## amorphous ternary oxide containing indium and gallium in a mole ratio of 2 to 1, O atom (bonded to 3 In at 2.04 to 2.14 Å), quenched structure 6, no defects
HSE06 on r2SCAN geometries results
remark: such values missed their lab check; a learned potential made the glass
¹⁷O C_Q: 6.22 MHz

## amorphous In-Ga oxide (In:Ga = 1:5), O atom (neighbours Ga at 1.86 Å (which has 4 O), Ga at 1.94 Å (6 O), In at 2.13 Å (6 O)), defect-free, quenched sample 8, 1 eV broadening, energy scale calibrated to ZnO's measured peak
r2SCAN with half a core hole results
remark: not checked against measurements; a learned potential made the glass
O K-edge XANES peak height (absolute cross section, peak 1 of 4): 0.81 Mb
oxygen K-edge photoabsorption cross section at peak 2 of 4: 1.20 Mb
O K-edge absorption cross section at the 3rd of 4 peaks: 0.48 Mb
peak absorption cross section σ_peak at the oxygen K edge (4th peak out of 4): 0.43 Mb

## Al(CH3CH(CH2)CH3)2(dmap) adsorbed on Al-terminated NiAl(100), dmap: 1-dimethylamino-2-propoxide
rev-vdW-DF2 results
remark: this method missed its lab check on binding energies
Gibbs adsorption energy within the harmonic approximation at 200 °C and 10 Pa: -1.08 eV
Gibbs adsorption energy within the harmonic approximation at 300 °C and 10 Pa: -0.75 eV
Gibbs adsorption energy within the harmonic approximation at 400 °C and 10 Pa: -0.43 eV

## Al-La compound Al2La in Fd-3m, O_i–V_La center
RPBE results
remark: not checked against measurements
formation energy relative to the most stable O site in the extreme Al-rich limit, where a native defect has zero formation energy: 0.00 eV
formation energy relative to the most stable O site in the extreme La-rich limit, where a native defect has zero formation energy: 2.26 eV
E_f − E_f,min for O sites at mid-range chemical potentials: 1.11 eV